Calculated properties

[MVS] BiTi3 in C2, Bi_Ti⁰ (14-fold site), periodic cell with 32 atoms: density of states N(E) averaged over approximately E_F ± 0.4 eV = 0.879 states/eV per atom
[rSCAN] InAlSc4Si4 in P4/m: density of states N(E) averaged over approximately E_F ± 0.4 eV = 0.370 states/eV per atom
[r²SCAN] Ga3InN2Sb2 in C2, Sn_Sb, x_Sn = 12.5%: density of states N(E) averaged over approximately E_F ± 0.4 eV = 0.164 states/eV per atom
[GFN1-xTB (tight binding)] MoTiW2S8 in P3m1 (remark: doubtful: it relaxed to a cell whose proportions differ from the given one's by over 8%): density of states N(E) averaged over approximately E_F ± 0.4 eV = 0.268 states/eV per atom
[HSE] GaGe2Bi in I-42d, Al_Ge, 1 of 16 replaced: density of states N(E) averaged over approximately E_F ± 0.4 eV = 0.119 states/eV per atom
[GGA-PBEsol] BaRh2In9 in P6/mmm, Pd substituting for Rh, 1 in 4: density of states N(E) averaged over approximately E_F ± 0.4 eV = 0.355 states/eV per atom
[r2SCAN+SOC] BiSnAg2Au2 in I4mm, v_Bi⁰, periodic cell with 30 atoms: density of states N(E) averaged over approximately E_F ± 0.4 eV = 0.342 states/eV per atom
[mBEEF] AlAu4Sc2Mg in R-3m, v_Sc⁰, periodic cell with 32 atoms: density of states N(E) averaged over approximately E_F ± 0.4 eV = 0.433 states/eV per atom
[r2SCAN+rVV10] CrMo2VN4 in P-6m2, Nb_Mo, 1 of 8 replaced: density of states N(E) averaged over approximately E_F ± 0.4 eV = 0.450 states/eV per atom
[GGA-PBEsol] VIr7 in Fm-3m, neutral V vacancy, 32-atom cell: density of states N(E) averaged over approximately E_F ± 0.4 eV = 0.853 states/eV per atom
[r2SCAN+SOC] Sr5Ag2In in Fmmm, neutral In vacancy, 32-atom cell: density of states N(E) averaged over approximately E_F ± 0.4 eV = 0.751 states/eV per atom
[rVV10] sudovikovite (platinum diselenide), vanadium substitutional on Pt, 1 of 9 replaced: density of states N(E) averaged over approximately E_F ± 0.4 eV = 0.350 states/eV per atom, spin polarization P close to the Fermi level = 32.27 %, net spin magnetic moment per cell = 1.7 μ_B, largest single-site spin moment (m_max) = 1.609 μ_B
[LDA] Zr2S3 in P-31c, Zr_i⁰, periodic cell with 40 atoms: density of states N(E) averaged over approximately E_F ± 0.4 eV = 0.549 states/eV per atom
[rev-vdW-DF2] AgAl in P3m1, Au substituting for Ag (site 3 of 3), 16.7% Au: density of states N(E) averaged over approximately E_F ± 0.4 eV = 0.338 states/eV per atom
[GGA-PBEsol] BiCuPd14 in Amm2, Cu_Pd⁰ (site 2 of 7), periodic cell with 32 atoms: density of states N(E) averaged over approximately E_F ± 0.4 eV = 1.261 states/eV per atom
[HSE03] V8SO15 in Imm2: density of states N(E) averaged over approximately E_F ± 0.4 eV = 0.053 states/eV per atom, spin polarization P close to the Fermi level = 100 %, largest single-site spin moment (m_max) = 1.120 μ_B